Calculated properties

[r2SCAN with HSE06 band edges] a-Al2O3–largely disordered IrMg interface, interfacial oxygen 4.5 nm⁻² (remark: a learned potential made the glass; doubtful): φBp = 4.574 eV
[DFT (r2SCAN)] a-Al2O3–crystalline Zr3NbC4 interface, interfacial oxygen 2 nm⁻² (remark: a learned potential made the glass): Φm,vac (separated metal slab) = 4.451 eV, unrelaxed work of adhesion = 3.124 J/m2
[r2SCAN+rVV10] WN(0001)/Fe2B(101) interface: work per unit area to separate the interface into two free surfaces = 5.97 J/m2, shortest distance across the interface = 2.24 Å, work function of WN minus that of Fe2B = 1.04 eV
[r2SCAN+rVV10 with HSE06 band edges] Pd(001) on an Y2SiO5(001) substrate: φBn = 3.80 eV
[r2SCAN+rVV10 with HSE06 band edges] ZrN(100) on an Ag2SiO3(001) substrate (remark: this method failed a lab check: a barrier's change between two metals on one substrate): φBn = 0.41 eV, φBp = 1.61 eV
[DFT (r2SCAN)] largely disordered Ba3Ru on amorphous HfO2 (remark: a learned potential made the glass; this method failed its lab check): effective work function (EWF) = 3.253 eV
[hybrid DFT (HSE06)] CdSnAs2(110)/CdSnP2(110) interface (remark: not checked against measurements): Ev(CdSnAs2) - Ev(CdSnP2) = 0.42 eV, Ec(CdSnAs2) - Ec(CdSnP2) = -0.60 eV
[r2SCAN+rVV10 with HSE06 band edges] P-3m1 Sb2Te(0001) on P-3m1 SrMg2N2(0001) (remark: this method failed a lab check: a barrier's change between two metals on one substrate): φBn = 2.39 eV, φBp = 0.55 eV